{"compound": "amorphous In-Ga-Zn oxide (In:Ga:Zn = 5:1:6)", "system": "mean spectrum of 8 random O atoms, defect-free, quenched sample 7, 1 eV broadening, energy scale calibrated to ZnO's measured peak", "method": "r²SCAN with half a core hole", "remark": "such values missed their lab check; a learned potential made the glass", "E_onset (O K-edge, σ = 0.25 Mb) [eV]": 531.44, "centroid energy of the O K-edge absorption spectrum between 528 and 548 eV [eV]": 538.50, "oxygen K-edge absorption peak energy (1st of 2 peaks) [eV]": 533.8, "energy of the 2nd of 2 peaks in the O K-edge XANES [eV]": 537.9}
{"compound": "amorphous In-Ga-Zn oxide (In:Ga:Zn = 5:1:3)", "system": "Zn atom (bonded to 4 O at 1.91 to 1.98 Å), defect-free, quenched sample 5", "method": "r²SCAN", "remark": "such values missed their lab check; a learned potential made the glass", "⁶⁷Zn quadrupolar coupling constant C_Q [MHz]": 13.2, "EFG asymmetry parameter η": 0.60}
{"compound": "a regular Hf-O bond near the interface of monoclinic HfO2(001) on amorphous SiO2", "system": "0.1 Å into the monoclinic HfO2 from interface 2, total charge 0, reaction: among the atoms of Hf-O + H2, a step that breaks Si-O and H-H and forms Si-H, Si-O and O-H", "method": "RPBE + transition-state theory with a kT/h prefactor", "remark": "one path at one site in one model; a more direct path may be much lower; not checked against measurements", "log10 of the zero-point-energy-corrected forward reaction frequency in Hz (s⁻¹) at 125 °C": -17.0, "log10 of the zero-point-energy-corrected forward reaction frequency in Hz (s⁻¹) at 400 °C": -4.5, "decadic logarithm of the ZPVE-corrected rate constant of the reverse reaction in s⁻¹ at 125 °C": 3.5, "decadic logarithm of the ZPVE-corrected rate constant of the reverse reaction in s⁻¹ at 400 °C": 7.6}
{"compound": "4H-carborundum", "system": "Gd on the C site, 4H, C(k) site, charge state +2, 1 unpaired electron, off-center Gd, free-carrier scattering neglected, defect concentration 1×10²⁰ cm⁻³, directionally averaged", "method": "PBEsol (partly with r²SCAN force constants) + T-matrix and Boltzmann transport", "remark": "the same calculation in r2SCAN missed its lab check on dopants that give free carriers; the defect's scattering is probably a little low; leaves out scattering by the defect's spin or reorientation; may not be converged in the phonon mesh; from a small supercell, whose images affect the defect strongly; rough, as its distortion may be an artifact of one k-point", "lattice thermal conductivity κL at room temperature including only the force-constant perturbation of the defect [W/m-K]": 131}